Calculated properties

[WC] Ga2Al3N3P2 (R3m, #160) (remark: doubtful: it includes the strain energy of another functional's geometry): formation energy = -0.71 eV/atom